Calculated properties

the reaction MoO2(acac)2* → MoO2(CH3C(O)CHC(CH2)O)(acac)* + H* on Mo(321) precovered with 5.4 Al per nm² (1.67 nm² cell, acac: acetylacetonate) was studied in harmonic transition-state theory on optB88-vdW//rev-vdW-DF2 (remark: the same calculation in rev-vdW-DF2 missed its lab check on clean surfaces' barriers; may be too fast, as any rise to the separated fragments isn't counted), where its log10 of the forward rate constant in s⁻¹ at 200 °C equals 11.9, its log10 of the forward rate constant in s⁻¹ at 300 °C equals 12.1, its log10 of the forward rate constant in s⁻¹ at 400 °C equals 12.3 and its log10 of the reactive sticking probability at 300 °C equals 0.0.

Pd at the Mg position (Pd_Mg) in magnesium aluminium oxide spinel was studied in DD-RSH-CAM (remark: less sure for a partly filled d or f shell; the host's gap may be too wide), where its donor level (+/0) above Ev equals 3.32 eV, its donor level (+/0) below Ec equals 5.92 eV, its acceptor level (0/-) above Ev equals 5.58 eV, its acceptor level (0/-) below Ec equals 3.65 eV, its double acceptor level (-/2-) above Ev equals 8.09 eV and its double acceptor level (-/2-) below Ec equals 1.15 eV.

Within harmonic transition-state theory on r2SCAN+rVV10//rev-vdW-DF2, the reaction Ru(CH2CHCH2)2(cod)* → Ru(CH2CHCH2)(CH2CCH2)(cod)* + H* on Ru(0001) precovered with 7.5 NH per nm² (1.59 nm² cell, cod: 1,5-cyclooctadiene) (remark: the same calculation in rev-vdW-DF2 missed its lab check on clean surfaces' barriers; the layer has a lower arrangement that the search missed; may be too fast, as any rise to the separated fragments isn't counted) is found to have a log10 of the forward rate constant in s⁻¹ at 200 °C of 9.9, a log10 of the forward rate constant in s⁻¹ at 300 °C of 10.4 and a log10 of the forward rate constant in s⁻¹ at 400 °C of 10.8.

Within r²SCAN, an O atom (bonded to 3 Ga; 3.05 Å from the defect) at an O vacancy (charge 0; the missing O was bonded to 2 Ga and 1 Zn; nearest metals Ga at 1.6 Å, Zn at 1.7 Å, Ga at 2.8 Å, Zn at 3.0 Å and Ga at 3.2 Å) in gallium zinc oxide (amorphous, 1 Ga per 1 Zn) (remark: such values missed their lab check; a learned potential made the glass) is found to have a ¹⁷O QCC (C_Q) of 5.07 MHz and an electric-field-gradient (EFG) asymmetry η of 0.40.

Ni (nickel) in Fm-3m, cubic was studied in GGA-PBEsol (remark: not checked against measurements), where its bulk ballistic G/A along [10-1] (T = 300 K) equals 1.90 ×10¹⁵ S/m².

Within B2GP-PLYP-D3(BJ)//ωB97X-D3(BJ), the gas-phase dissociative electron attachment e⁻ + Hf(NMe2)3(OSiH3) → Hf(NMe2)3 + SiH3O⁻ (remark: not checked against measurements) is found to have a thermodynamic threshold energy at 0 K of 3.11 eV.

Within rev-vdW-DF2//r2SCAN+rVV10, the reaction O-H* + YCp3 → O-Y(C5H5)2* + CpH (first ligand exchange) on hydroxylated α-Al2O3(0001), with 15.3 bridging OH per nm² (1.37 nm² cell) (remark: not checked against measurements; a ligand has slipped in that state) is found to have an energy of adsorption of the unreacted species (exothermic taken as negative) of -0.84 eV.

Pd on Hf's site in HfZrO4 in Cmmm was studied in DD-RSH-CAM (remark: less sure for a partly filled d or f shell), where its triple acceptor level (2-/3-) above Ev equals 4.82 eV, its triple acceptor level (2-/3-) below Ec equals 1.70 eV, its transition level (3-/4-) above Ev equals 5.77 eV and its transition level (3-/4-) below Ec equals 0.75 eV.

Within HSE06, the complex formed by H at an interstitial site and Ti at the Al position (H_i–Ti_Al) in AlN (aluminium nitride) (charge -1, spin 1/2, about Cs symmetry, nucleus: Al with 4 N at 1.83 to 1.91 Å, 3.17 Å from the atom with the most spin, mean of 2 alike) (remark: the isotropic part lacks core polarization) is found to have a smallest-magnitude principal value of the ²⁷Al hyperfine tensor of 21.6 MHz, an intermediate-magnitude principal value of the ²⁷Al hyperfine tensor of 22.0 MHz and a largest-magnitude principal component of A(²⁷Al) of 26.1 MHz.

Within r2SCAN+rVV10, a gain peak (mostly the O-H stretch of OH bonded to Si) in the infrared difference spectrum (after less before, reacting groups only, field normal to the surface, 20 cm-1 line width) of the step H2O(g) → OH* + H* (at the two atoms of one dimer (bare Si and bare Ge)) on clean Si(001)-2×1 (2.4 nm² cell) (remark: the product may have lower forms) is found to have a ν̃_harm of 3795 cm⁻¹.

Within DD-r2SCAN, Pt at the Si position (Pt_Si) in 3C-carborundum in F-43m, cubic (in its lowest form at each charge) (remark: the spin is unsure; not checked against measurements) is found to have an acceptor level (0/-) above Ev of 1.87 eV, a pressure derivative of the (0/-1) level position above the valence-band maximum of 6 meV/GPa and a pressure dependence of the (0/-1) level depth below EC, d(EC − ET)/dP of -8 meV/GPa.

Within RPBE//r2SCAN+rVV10, the reaction Sn* + CH3SH(g) → Sn(SCH3)* + H* (on O) at a top Sn atom (originally bonded to 5 O) on bare (110) surface of rutile SnO2 (1.29 nm² cell) (remark: not checked against measurements; sensitive to the slab's thickness) is found to have a reaction energy of ligand uptake of -1.15 eV.

Within r²SCAN, Sb_Zn-doped MgZnO2 (Pmc21) at 6.25% site fraction, 1.3×10²¹ Sb/cm³ (ordered alloy, periodic array of neutral dopants, at the undoped r2SCAN lattice, site symmetry m, no spin-orbit coupling) (remark: not checked against measurements; another form is close in energy, and other methods may prefer it) is found to have a Fermi level position above the CBM (pristine host, same electron density, compensating jellium) of 1.101 eV.

A surface O atom (bonded to Zn, and to Si of the adsorbate; accepting an H bond from O; 0.6 Å above the adsorbate-free surface's top heavy atom) beside reacted SiH3(NiPr2) (split into C6H16NSi (on O) and H (on Zn)) on (0001) face of wurtzite-structure ZnO after hydroxylation, carrying 5.6 OH bridges per nm² (coverage 0.92 per nm²) was studied in r2SCAN ΔSCF on r2SCAN+rVV10 geometries (remark: its lab check passed, but had no case like this; the slab has an unscreened polarization field; other products may be lower), where its final-state contribution to the O 1s core-level shift relative to the substrate peak equals 0.82 eV.

gaseous GeCp2 (name: bis(cyclopentadienyl)germanium) was studied in binary-encounter-Bethe (BEB) theory on G0W0 levels//ωB97X-D3(BJ) (remark: not checked against measurements), where its energy of the electron-impact ionisation cross-section maximum equals 67 eV.

A Zn atom (bonded to 4 O; 2.69 Å from the defect) at interstitial H (charge -1; as a hydroxyl; nearest metals Zn at 2.4 Å, In at 2.6 Å, Ga at 2.6 Å, Ga at 2.6 Å and Zn at 2.7 Å) in amorphous In-Ga-Zn-O (In:Ga:Zn = 1:3:6) was studied in r²SCAN (remark: such values missed their lab check; a learned potential made the glass; metals trap two of the electrons, and in HSE06 such forms are almost never as stable as charge +1; the sign means little, as η is near 1), where its nuclear quadrupole coupling constant C_Q of ⁶⁷Zn equals 13.8 MHz and its electric-field-gradient (EFG) asymmetry η equals 0.93.

Pd2 cluster adsorbed on clean InP(110) (lowest form found, including any reaction with the surface) was studied in r2SCAN+rVV10 (remark: this method missed its lab check; an atom lies within the surface; it reacts with the surface, and a lower structure may well be missing; this method wrongly makes the bulk metal magnetic), where its ΔE per atom relative to bulk metal equals 0.43 eV.

Within r2SCAN with half a core hole, an O atom (neighbours Ga at 1.88 Å (which has 4 O), Ga at 1.96 Å (5 O), In at 2.20 Å (5 O), Zn at 2.37 Å (5 O)) in amorphous In-Ga-Zn-O (In:Ga:Zn = 1:3:2) (defect-free, quenched sample 5, 1 eV broadening, energy scale calibrated to ZnO's measured peak) (remark: such values missed their lab check; a learned potential made the glass) is found to have a rising-edge energy at 0.25 Mb in the O K-edge absorption spectrum of 532.16 eV, an O K-edge XAS intensity-weighted average energy (IWAE, 528–548 eV) of 539.01 eV, a 1st peak energy in O K-XANES (of 3 peaks) of 534.2 eV, an absorption peak position E_peak at the O K edge (peak 2 of 3) of 536.2 eV and an E_peak (O K-edge absorption, peak 3 of 3) of 541.5 eV.

the formation of Al(N(CH3)2)* and Cl* from Al(N(CH3)2)Cl* on the RuAl(110) surface terminated by aluminum and ruthenium was studied in rev-vdW-DF2 (remark: this method missed its lab check), where its transition-state energy relative to the adsorbed reactant equals 0.26 eV.

Within r²SCAN, an O atom (bonded to 1 Ga and 3 Zn; 3.08 Å from the defect) at interstitial H (charge +1; as a hydroxyl; nearest metals Zn at 2.3 Å, Zn at 2.5 Å, Zn at 2.5 Å, Zn at 2.6 Å and Ga at 2.8 Å) in amorphous In-Ga-Zn-O (In:Ga:Zn = 2:1:3) (remark: such values missed their lab check; a learned potential made the glass) is found to have a ¹⁷O QCC (C_Q) of 2.69 MHz and an electric-field-gradient (EFG) asymmetry η of 0.46.

A Zn atom (bonded to 4 O; 3.55 Å from the defect) at an O vacancy (charge 0; the missing O was bonded to 1 In and 2 Zn; nearest metals In at 1.3 Å, Zn at 1.7 Å, Zn at 2.7 Å, Zn at 2.8 Å and Zn at 3.2 Å) in amorphous In-Ga-Zn-O (In:Ga:Zn = 5:1:6) was studied in HSE06 on r2SCAN geometries (remark: such values missed their lab check; a learned potential made the glass; includes a lasting rearrangement of the glass), where its nuclear quadrupole coupling constant C_Q of ⁶⁷Zn equals 25.3 MHz.

Within LAK on r2SCAN geometries, a metal with a share of the trapped electrons at an O vacancy holding one H (charge -1; with two electrons trapped on metals) in amorphous In-Ga-Zn-O (In:Ga:Zn = 2:3:1) (remark: such values missed their lab check; a learned potential made the glass; some sites may ionize in a larger cell; some sites aren't minima in HSE06; some sites include a lasting rearrangement of the glass; most sites are probably less stable than at charge +1) is found to have a ⁷¹Ga QCC magnitude (C_Q), avg. of 24 sites where the metal is Ga of 21.9 MHz, a lower end of the range of unsigned ⁷¹Ga quadrupole couplings C_Q at 24 such gallium sites of 8.6 MHz, a greatest absolute value of e²qQ/h (C_Q) for ⁷¹Ga among 24 such sites occupied by gallium of 36.0 MHz and a standard deviation (1σ) of the magnitude of the ⁷¹Ga quadrupolar coupling constant C_Q over 24 sites where that atom is Ga of 7.7 MHz.

Within PBE0-D4//rev-vdW-DF2, solid Ru(C20H28) (C20H28 has SMILES CC(C)(C)C([c-]1cccc1)C([c-]1cccc1)C(C)(C)C) (molecular crystal, space group Pbca, 8 formula units per primitive cell) (remark: the same calculation in rev-vdW-DF2 missed its lab check on differences between like compounds) is found to have a static sublimation energy without vibrational contributions of 106.8 kJ/mol, an enthalpy of sublimation at 298 K, estimated as the static sublimation energy minus 2RT of 101.9 kJ/mol and a D4 dispersion contribution to the static sublimation energy of 119.6 kJ/mol.

Within r²SCAN, an O atom (bonded to 2 In and 2 Zn; 3.23 Å from the defect) at an O vacancy holding two H (charge 0; as two H on metals; the missing O was bonded to 2 In and 2 Zn; nearest metals In at 2.1 Å, Zn at 2.2 Å, Zn at 2.4 Å, In at 2.8 Å and Zn at 3.0 Å) in indium zinc oxide (amorphous, 1 In per 2 Zn) (remark: not checked against measurements; a learned potential made the glass; includes a lasting rearrangement of the glass; with the core hole its sign may differ) is found to have an initial-state oxygen 1s core-electron binding energy minus its mean value in the film without defects of -0.07 eV and a change in the atom's initial-state O 1s binding energy on introducing the defect of -0.20 eV.